orthorhombic (Pca2_1) Hf0.5Zr0.5O2(001) ferroelectric capacitor with O-terminated IrO2(100) electrodes at zero bias, 8 cation planes thick, ordered alloy, rutile IrO2 strained to fit the film, abrupt single-domain model, polarization counted from cubic fluorite, with 1/2 O removed for each outermost cation at its top interface, polarized away from the top interface, at the interface that the polarization points toward; r²SCAN+rVV10 (remark: not checked against measurements; the film reconstructed here); vertical distance between the outermost film cations and the electrode's surface plane 1.49 angstrom; out-of-plane buckling of the electrode's atomic layer adjacent to the film 0.51 angstrom; Bader charge per unit area of the electrode half nearer the interface -2.48 e/nm²; ⟨q_Bader⟩ of the film's outermost O atoms -1.15 e; signed distance from the film's outermost cation plane to its outermost oxygen atom (outward positive) 1.23 angstrom
polar orthorhombic (Pca21) HfO2 with Sr on 6.25% of the cation sites and compensating vacancies on 3.12% of the O sites, (001) film at +2% biaxial strain, one quasi-random Hf30Sr2O62 cell, uniform polarization reversal with oxygen crossing the cation planes, through Pbcm; r²SCAN+rVV10; volume per cation at the transition state 33.72 Å3; calculated energy band gap (at the transition state) 3.83 eV
loss of one O atom from adsorbed HCOOH to the Mo(321) surface, leaving CHOH* and O*, at a CO precoverage of 9.0 per nm², 1.11 nm² surface supercell; optB88-vdW//rev-vdW-DF2 (remark: the same calculation in rev-vdW-DF2 missed its lab check on clean surfaces' barriers; the layer rearranges into a higher form than its reference, and a lower one may exist; the layer has a lower arrangement that the search missed; the barrier may be too high, as the path starts above the reactants' lowest state; the search may have missed a lower arrangement of the layer); reverse reaction barrier with respect to separately adsorbed products 1.02 eV
monoclinic HfO2 [P21/c], Al on Hf's site next to Ti on Hf's site, charge 0, spin 1/2, about C1 symmetry, nucleus: O with 3 Hf at 2.02 to 2.16 Å, 2.97 Å from the atom with the most spin; hybrid DFT (HSE06) (remark: a lower, rearranged state exists); ¹⁷O HFC principal value A_ii (lowest in magnitude) 0.37 MHz; ¹⁷O HFC principal value A_ii (second largest in magnitude) 0.66 MHz; largest-magnitude principal value of the ¹⁷O hyperfine tensor -10.2 MHz; A_iso^core(¹⁷O) 2.88 MHz
monocation [V(H2PO4)(OH)(H2O)4]⁺ in water solution, octahedral, triplet, ligand bound by 1 phosphoryl O, protonated at phosphoryl O ×2; ligand, in any protonation state: phosphate; ωB97M-V/SMD//B3LYP-D4 with no outer waters; highest occupied MO energy -9.627 eV; LUMO energy (may be a diffuse state) 0.043 eV; ΔG_solv (implicit solvent) -360.3 kJ/mol; electric dipole moment μ (centre-of-mass origin) 9.30 D
the gas-phase silylation Co(CH2CHCH2)(CO)3 + SiHCl3 → Co(SiCl3)(CO)3 + CH3CHCH2; transition-state theory with Eckart tunneling on ωB97M-V//ωB97X-D3(BJ) (remark: not checked against measurements; part of the path wasn't followed, so the barrier may be higher); log10 of the reaction efficiency k/k_coll at 100 °C in the high-pressure limit -14.8; log10 of the reaction efficiency k/k_coll at 200 °C in the high-pressure limit -12.9; log10 of the reaction efficiency k/k_coll at 300 °C in the high-pressure limit -11.6; log10 of the reaction efficiency k/k_coll at 400 °C in the high-pressure limit -10.7
H interstitial in amorphous In-Sn-O (In:Sn = 5:1), mean across sites; DFT (r2SCAN) (remark: a learned potential made the glass; not checked against measurements); lowest single-hop barrier for proton transfer to another O, charge +1 0.61 eV
NiAl intermetallic [Pm-3m], C atom adsorption on the (110) surface, unreconstructed stepped (5 4 -1) slab, [1-11]-oriented steps, terraces 10.5 Å wide, one C adatom every 9.9 Å along the step, bound at the step base to 1 Ni and 1 Al and on the terrace to 1 Ni and 1 Al; RPBE on rescaled PBEsol geometries (remark: not checked against measurements); energy relative to the most stable terrace site 0.25 eV
aluminum nitride AlN, vacancy–Be complex (V_{N}–Be_{Al}), charge -1, spin 1/2, about Cs symmetry, nucleus: Al with 3 N at 1.92 to 1.96 Å, 2.98 Å from the atom with the most spin, mean of 2 alike; PBEsol on HSE06 geometries; N↑ − N↓ in the atom's Voronoi cell 0.149 electrons
β-Ga2O3 (space group C2/m) doped with 6.3×10²⁰ cm⁻³ La substituting for 1.67% of the Ga, r2SCAN cell dimensions of the dopant-free crystal, periodic neutral dopants on 6-coordinate sites with O ligands, spin-orbit effects excluded; TASK on r²SCAN geometries (remark: not checked against measurements); mean energy of the La f level in the conduction band (above the valence band edge) 7.60 eV; bottom of the La f level in the conduction band (above the valence band edge) 7.16 eV; top of the La f level in the conduction band (above the valence band edge) 8.00 eV; filling of the La f level in the conduction band 0.0 %; share on La of the La f level in the conduction band 56 %
hafnon (HfSiO4), H–Si complex (H_{i}–Si_{Hf}), charge +2, spin 1/2, about C1 symmetry, nucleus: Hf with 8 O at 2.05 to 2.56 Å, 2.15 Å from the atom with the most spin; PBEsol on HSE06 geometries; N↑ − N↓ in the atom's Voronoi cell -0.009 electrons
amorphous GeSe2, reaction Ge-Se + HCl → Ge-Cl + H-Se of one molecule with one Ge-Se bond, at one 2.4 Å bond picked for a low product, with the attacked Ge bonded to 4 Se, and the leaving Se to 2 Ge at an angle of 79° to the bond; r²SCAN+rVV10 (remark: barely checked against measurements; a learned potential made the glass; probably about 0.2 eV too low, to judge by coupled cluster on molecules; the highest of 3 saddles); E_TS (vs. free gas + empty glass) 0.44 eV; E_a (from the molecule's lowest state next to the bond) 0.86 eV
Sr+Ti co-substituted rocksalt AlN (cation-site fractions: 12.5% Sr, 12.5% Ti), relaxed lattice parameters and positions (zero stress), one Al36Sr6Ti6N48 SQS, no configurational averaging; r²SCAN+rVV10 (remark: not checked against measurements); a 4.317 angstrom
bare (010) surface of NiSi (space group Pnma, b < a and b < c), surface Ni atom (bonded to 5 Si, and to F of the adsorbate; 0.3 Å above the adsorbate-free surface's top heavy atom) beside intact adsorbed TaF5, areal coverage of 0.89 per square nanometer; PBEsol ΔSCF on r²SCAN+rVV10 geometries (remark: its lab check passed, but had no case like this; the thin slab distorts; the surface is metastable, as it has a lower form; partly dissociated, with a bond stretched by over 18%; at best metastable, as a reacted form is lower); ΔBE(Ni 2p3/2) vs. the substrate peak -0.97 eV
loss of one O atom from adsorbed CHCHO to the Rh(100) surface, leaving C2H2* and O*; r²SCAN+rVV10//rev-vdW-DF2 (remark: not checked against measurements); reaction energy with each species adsorbed separately -0.40 eV
α-cristobalite SiO2(101) slab bearing 4.9 single silanols (≡Si-OH) per square nanometer of surface, band of the torsion of OH bonded to Si (mixed with the bend of OH bonded to Ru; the higher in wavenumber of 2 such; one mode per cell) at the reacting site after the step O-Ru(C5H5)(CO)2* + H2O → O-Ru(OH)(CO)2* + CpH (earlier: RuCpEt(CO)2 binds at O-H and loses Et as C2H6), 1.6 nm² supercell; r²SCAN+rVV10 (remark: not checked against measurements; the product may have lower forms); out-of-plane IR intensity per cell 33 km/mol
the reaction Mo(NH3)Br* → Mo(HBr)(NH2)* on Mo/N-terminated β-Mo2N(001); harmonic transition-state theory on rev-vdW-DF2 (remark: this method missed its lab check on barriers; the path's real top is probably higher; only an estimate, as no saddle converged); log10 of the forward rate constant in s⁻¹ at 200 °C -12.1; log10 of the forward rate constant in s⁻¹ at 300 °C -7.6; log10 of the forward rate constant in s⁻¹ at 400 °C -4.4; log10 k_b(300 °C) in s⁻¹, backward reaction 5.7
amorphous In-Ga-Zn oxide (In:Ga:Zn = 1:3:6), O atom (bonded to 1 Ga and 2 Zn; to 1 Ga and 3 Zn without the defect; 3.21 Å from the defect) at interstitial H (charge -1; as H on metal; nearest metals Zn at 1.6 Å, Zn at 1.8 Å, Ga at 2.5 Å, Zn at 3.1 Å and Zn at 3.3 Å); HSE06 on r²SCAN geometries (remark: such values missed their lab check; a learned potential made the glass; usually not the lowest form at this charge); oxygen-17 quadrupolar coupling C_Q 3.32 MHz
clean (001) surface of germanium with 2×1 periodicity, reaction AsH3(g) → AsH2* + H* (dissociative adsorption; AsH2 goes to the Ge atom and H to the P atom) at the two atoms of one dimer (bare Ge and bare P), surface cell area 2.56 nm²; transition-state theory on HSE06-D3(BJ)//r²SCAN+rVV10 (remark: r2SCAN+rVV10 missed its lab check on barriers; its electronic state is in doubt; the adsorbed state is at another site); common logarithm of the rate constant in s⁻¹ for the adsorbed reactant to cross the barrier at 300 °C 4.8; common logarithm of the rate constant in s⁻¹ for the adsorbed reactant to cross the barrier at 400 °C 5.9; common logarithm of the rate constant in s⁻¹ for the adsorbed reactant to cross the barrier at 500 °C 6.8
protonolysis channel of the gas-phase Ti(CH3)Cl3 + (CH3)2NNH2 reaction leading to Ti(CH3N(CH3)NH)(CH3)Cl2 + HCl; r²SCAN-D4//ωB97X-D3(BJ) (remark: the same calculation in ωB97M-V missed its lab check on activation energies; the saddle lies below the separated products); activation enthalpy at 298 K relative to the separated reactants on the singlet surface 11.3 kJ/mol
α-Al2O3 [R-3c], Ni interstitial (Ni_{i}), neutral defects, 1 × 10²⁰ cm⁻³, directionally averaged; PBEsol (partly with r²SCAN force constants) + T-matrix and Boltzmann transport (remark: the same calculation in r2SCAN missed its lab check); LTC at 300 K with the defect modelled as massless and altering only the interatomic force constants 25.8 W/(m K)
In-Zn-O in the amorphous phase (In:Zn at. ratio 5:1), O atom (bonded to 3 In; 2.80 Å from the defect) at an O vacancy holding one H (charge +1; as H on metal; the missing O was bonded to 4 In; nearest metals In at 2.1 Å, In at 2.2 Å, In at 2.2 Å, In at 2.4 Å and In at 3.8 Å); LAK on r²SCAN geometries (remark: such values missed their lab check; a learned potential made the glass; includes a lasting rearrangement of the glass); oxygen-17 quadrupolar coupling C_Q 5.77 MHz
am-In2O3, In atom (bonded to 6 O; to 5 O without the defect; 3.44 Å from the defect) at an O vacancy holding two H (charge 0; as two H on metals; the missing O was bonded to 3 In; nearest metals In at 2.2 Å, In at 2.3 Å, In at 2.4 Å, In at 3.2 Å and In at 3.2 Å); DFT (r2SCAN) (remark: such values missed their lab check, which had only other elements; a learned potential made the glass); C_Q(¹¹⁵In) 252 MHz; asymmetry parameter of the nuclear quadrupole interaction 0.70
gallium nitride GaN, F–Zn complex (F_{i}–Zn_{Ga}), charge -1, spin 1/2, about Cs symmetry, nucleus: Ga with 4 N at 1.89 to 1.96 Å, 1.89 Å from the atom with the most spin; DD-PBE0 on HSE06 geometries (remark: the isotropic part lacks core polarization); gallium-69 contact hyperfine constant -97.8 MHz; b(⁶⁹Ga) (axial hf term, A∥ = a + 2b) 2.58 MHz
SiH3CH3* → SiH2CH3* + H* on tetragonal MoSi2(112), Si-terminated, 6.5 CH3 nm⁻² precoverage, 1.24 nm² surface supercell; harmonic transition-state theory on rev-vdW-DF2 (remark: this method missed its lab check on clean surfaces' barriers; the layer has a lower arrangement that the search missed; the barrier may be far too high, as the path may not begin at the reactant's lowest pose; the surface itself rearranges; counts from the reactant's rearranged layer; the top may be too high, as its layer is in a higher form than the reactant's; may include a further rebuilding of the surface; the barrier may be far too high, as the top wasn't joined to the reactant; no saddle, as the path falls straight to the products); log10(s_r) at 300 °C, with s_r the reactive sticking coefficient without blocking by the layer -8.4
Ge, Re at a substitutional site (Re_{Ge}), ground-state configuration in each charge state; DD-r²SCAN; defect relaxation volume in charge state -1 at E_F = E_VBM -0.1 Å3; relaxation volume ΔV_rel of the -1 charge state, Fermi energy at the conduction band edge -7.9 Å3; ∂E^f/∂ε_biax, (001) plane, tensile ε > 0, q = -1, E_F = VBM 1 meV/%; first derivative of the defect formation energy with respect to tensile strain, [110] uniaxial stress, q = -1, Fermi level pinned at the top of the valence band 0 meV/%
C6H6(a) + O(a) → cyclo[CCHCHCHCHCH](a) + OH(a) step on the Ir(100) slab; harmonic transition-state theory on r²SCAN+rVV10//rev-vdW-DF2 (remark: the same calculation in rev-vdW-DF2 missed its lab check on barriers); log10 of the forward rate constant in s⁻¹ at 200 °C, per site at unit coverages 1.4; log10 of the forward rate constant in s⁻¹ at 300 °C, per site at unit coverages 3.3; log10 of the forward rate constant in s⁻¹ at 400 °C, per site at unit coverages 4.6; log10 of the reverse rate coefficient in s⁻¹ per surface site at 300 °C, for unit coverages of the reacting species 8.5
Si(CH3)(CHCH2) on the θ-CuAl2(101) surface terminated by Al and Cu; r²SCAN+rVV10//rev-vdW-DF2 (remark: the same calculation in rev-vdW-DF2 missed its lab check; the surface itself rearranges); E_f [CH4(g)/SiH4(g)/H2(g) reference] 2.41 eV
ordered Hf0.5Zr0.5O2 [Pc], Ti–Mg complex (Ti_{Hf}–Mg_{Hf}), ferroelectric orthorhombic phase with alternating (001) planes of Hf and Zr, q = -1, S = 1/2, near-C1 symmetry; r²SCAN on HSE06 geometries (remark: this charge is never the stable one); total hafnium spin population -0.01 electrons; total magnesium spin population -0.01 electrons; total oxygen spin population 1.04 electrons; total titanium spin population 0.00 electrons; total zirconium spin population -0.02 electrons
hafnium nitride HfN [Fm-3m], substitutional Y on the Hf site (Y_{Hf}); optB86b-vdW on r²SCAN geometries (remark: not checked against measurements); solution energy of Y relative to bulk Y and bulk Hf -0.09 eV
amorphous In-Ga oxide (In:Ga = 2:1), O atom (bonded to 3 In and 1 Ga at 1.85 to 2.54 Å), defect-free, quenched sample 7; LAK on r²SCAN geometries (remark: such values missed their lab check; a learned potential made the glass); oxygen-17 quadrupolar coupling C_Q 3.37 MHz
homogeneous gas-phase protolytic reaction between AlH(C2H5)2 and H2 producing AlH2(C2H5) and C2H6; r²SCAN-D4//ωB97X-D3(BJ) (remark: the same calculation in ωB97M-V missed its lab check on activation energies); activation enthalpy at 298 K relative to the separated reactants on the singlet surface 81.0 kJ/mol